First-principles data

r2SCAN predicts that a Zn atom (bonded to 4 O; 3.64 Å from the defect) at interstitial H (charge -1; as a hydroxyl; nearest metals Zn at 2.4 Å, In at 2.8 Å, In at 2.9 Å, In at 3.0 Å and In at 3.1 Å) in amorphous indium zinc oxide with an atomic In:Zn ratio of 2:1 (remark: not checked against measurements; a learned potential made the glass; metals trap two of the electrons, and in HSE06 such forms are almost never as stable as charge +1; without the cell's charged background, about 0.2 eV higher per unit of positive charge; with the core hole its sign may differ) has a ΔEB(Zn 1s, initial state) with respect to the pristine-film Zn average of 0.11 eV and an initial-state chemical shift of the Zn 1s XPS binding energy from the same atom's defect-free value of 0.10 eV.